## SiF₃CH₃* → CH₃* + SiF₃* step on the Si-terminated ZrSi₂(021) slab (bulk axes ordered c < a < b)
optB88-vdW//rev-vdW-DF2 results
remark: not checked against measurements
reaction energy E_rxn, non-interacting separate adsorbates: -0.85 eV

## reaction Al(dmap)Cl* → AlCl* + dmap* on Al-terminated Ni2Al3(10-11), dmap: 1-dimethylamino-2-propoxide
optB88-vdW//rev-vdW-DF2 results
remark: this method puts whole depositions too far uphill
reaction energy E_rxn, non-interacting separate adsorbates: 0.02 eV

## AlCl₄* → AlCl₃* + Cl*, Al/Cu-terminated θ-CuAl₂(101)
r²SCAN+rVV10//rev-vdW-DF2 results
remark: this method puts whole depositions too far uphill
reaction energy E_rxn, non-interacting separate adsorbates: -0.77 eV

## hydroxylated α-cristobalite SiO₂(101) (single silanols, 4.9 OH/nm²), reaction O-Pd(acac)* + HCOOH → O-Pd(O2CH)* + Hacac (co-reactant's ligand exchange; following O-H* + Pd(acac)2 → O-Pd(acac)* + Hacac; the grafted Pd is bonded to one O and one OH of the surface), calculated in a cell of 1.63 square nanometers
r²SCAN+rVV10 results
remark: not checked against measurements; other bonds change too
net energy change from isolated reactants to isolated products: 1.08 eV
volatile by-product desorption energy: 0.69 eV

## the reaction Hf(NH3)I2* → Hf(NH3)I* + I* on Hf/N-terminated HfN(100)
r²SCAN+rVV10//rev-vdW-DF2 results
remark: this method puts whole depositions too far uphill
reaction energy E_rxn, non-interacting separate adsorbates: 0.31 eV

## otherwise H-covered Ge(110), reaction GeH3* + H* → GeH2* + H2(g) (elimination from an adsorbed fragment; the group's H leaves with the other site's H) at two bonded surface atoms (Ge-GeH3 and Ge-H), 1.36 nm² cell
HSE06-D3(BJ)//r²SCAN+rVV10 results
remark: not checked against measurements
reaction energy to separated products at the most favorable site found: 1.55 eV

## Si(111), with one H on each top Si atom, etch step (*Si)3SiH + OH(g) → (*Si)3Si• + H2O(g) (OH• taking H), 1.15 nm² cell
RPBE//r²SCAN+rVV10 results
remark: not checked against measurements
net energy change from isolated reactants to isolated products: -1.86 eV
reaction energy before product desorption (relative to isolated reactants): -1.84 eV
desorption energy E_des of the volatile product: -0.02 eV

## the reaction CH3OH* → CH3* + OH* on Ru(0001) precovered with 5.9 CO per nm², 1.02 nm² cell
RPBE//rev-vdW-DF2 results
remark: not checked against measurements
reaction energy E_rxn, non-interacting separate adsorbates: -0.38 eV

## the reaction cod* + O* → cyclo[CH2CH2CHCHCH2CHCHCH]* + OH* on Rh(100), cod: 1,5-cyclooctadiene
rev-vdW-DF2 results
remark: not checked against measurements
reaction energy E_rxn, non-interacting separate adsorbates: -0.57 eV

## reaction Mo((CH₃)₃CN)2(NH₃)* = Mo((CH₃)₃CN)2(NH₂)* + H* on the β-Mo₂N(001) surface terminated by Mo/N
rev-vdW-DF2 results
remark: this method puts whole depositions too far uphill; the program warned about an electronic state
reaction energy E_rxn, non-interacting separate adsorbates: -0.82 eV

## dissociation of adsorbed SiCl₂F₂ into adsorbed SiClF₂ and Cl on the Co/Si-terminated CoSi₂(110) surface
r²SCAN+rVV10//rev-vdW-DF2 results
remark: not checked against measurements
reaction energy E_rxn, non-interacting separate adsorbates: -0.91 eV

## the reaction Zr(C2H5)I3* + H* → ZrI3* + C2H6* on Al-terminated D023-ZrAl3(110)
optB88-vdW//rev-vdW-DF2 results
remark: this method puts whole depositions too far uphill
reaction energy E_rxn, non-interacting separate adsorbates: 0.06 eV

## H split-off from the AlH₂(acac) adsorbate on Pt(111), leaving AlH(acac)* and H*, acac: acetylacetonate
optB88-vdW//rev-vdW-DF2 results
remark: this method puts whole depositions too far uphill; a pose with a barely broken bond is lower
reaction energy E_rxn, non-interacting separate adsorbates: -2.68 eV

## Si₄O₅N₂ in the amorphous state, reaction Si-N + H2 → Si-H + H-N of one molecule with one Si-N bond, single representative site, d(Si–N) = 1.74 Å, attacked Si coordination: 2 O + 2 N, leaving N coordination: 3 Si, ∠Si–N–Si = 115° and 126° to the breaking bond
r²SCAN+rVV10 results
remark: this method missed its lab check on reaction energies; a learned potential made the glass
reaction energy relative to the gas-phase molecule and the pristine glass (negative = exothermic): 0.86 eV

## Si₃H₈* → SiH₃SiH₂SiH₂* + H* on NbSi₂(101̄2), Si-terminated, 3.9 N(CH₃)₂ nm⁻² precoverage, 1.53 nm² of surface per periodic cell
RPBE//rev-vdW-DF2 results
remark: not checked against measurements; an adsorbed state may be short-lived; it may split as it lands; the layer rearranges into a higher form than its reference, and a lower one may exist; an adsorbate has partly split
reaction energy E_rxn, non-interacting separate adsorbates: 0.59 eV

## dissociation of adsorbed HCOOH into adsorbed CHOH and O on CH₂CHCH₂-precovered Mo(110) (2.7 CH₂CHCH₂ per nm²), 1.12 nm² of surface per periodic cell
rev-vdW-DF2 results
remark: not checked against measurements; an adsorbed state may be short-lived
reaction energy E_rxn, non-interacting separate adsorbates: -1.17 eV